DFT results

We ran hybrid DFT (HSE06) on interstitial O near the interface of amorphous HfO2 on amorphous In2O3 (1.1 Å into the amorphous In2O3 from interface 2, bonded to 2 In + 1 O at charge +2, bonded to 1 Hf + 3 In at charge -2) (remark: one site in one model; the glass itself may hold the carrier; includes a wider rearrangement of the stack; the defect moves or rebonds away from this site; not converged with the cell's size; this method missed its lab check) and found that its E(0/-2) − EV, with EV of amorphous In2O3 is 1.88 eV, its thermodynamic transition level (0/-2), energy below the conduction band minimum of amorphous In2O3 is 0.15 eV, its E(0/-2) − EV, with EV of amorphous HfO2 is 1.90 eV and its thermodynamic transition level (0/-2), energy below the conduction band minimum of amorphous HfO2 is 3.65 eV.